Calculated properties

S_Si substitutional defect at the (101) twin boundary of MnP-type NiSi, 0.99 solute atoms per nm² by DFT (PBEsol) (remark: not checked against measurements; a lower structure may exist) -> segregation energy relative to the equivalent site in bulk NiSi (negative if bound), most stable site -0.30 eV